DFT results

Calculations on Zn2W3O8 in P63mc (species: Zn) with a search for the first decomposition (r2SCANh), in part estimated by learned potentials yield an energy to release solid Zn of 0.55 eV per Zn atom and a mass fraction released as Zn in the first step of 16.1 %.